DFT results

r2SCAN ΔSCF run on amorphous InGaZnO4 of low density (5.24 g/cm³), O atom (neighbours Ga at 1.83 Å (which has 4 O), Ga at 1.89 Å (5 O), Ga at 1.95 Å (5 O)), defect-free, quenched sample 1 (remark: not checked against measurements; a learned potential made the glass) finished: O 1s core-level shift (CLS) from the mean O binding energy in the pristine film = 0.22 eV